La$_{6}$NiAl$_{2}$ (Immm, orthorhombic)
functional: r²SCAN
formation energy: -0.23 eV/atom

VCo (Pm-3m)
functional: r²SCAN
formation energy: -0.15 eV/atom